Computed values

brownmillerite-type C2A(110) slab by band alignment in G0W0 (on r²SCAN's bands) (remark: about 2.2 eV more on a face of like energy) → ionization energy (G0W0) 5.78 eV, depth of the G0W0 conduction band minimum below the vacuum level at the most stable surface -0.64 eV